crystal; theory; remark; vertical offset of Cu above the highest atoms of the clean substrate [Å]; off-centre displacement of the copper atom [Å]; nearest-neighbor Cu–Ti distance [Å]; Bader effective charge of Cu [e]; maximum displacement of the host atoms [Å]
Cu-doped Ti(0001) (one substitutional Cu in the topmost layer); rev-vdW-DF2; magnetic, but relaxed without spin; -0.04; 0.04; 2.69; -1.10; 0.11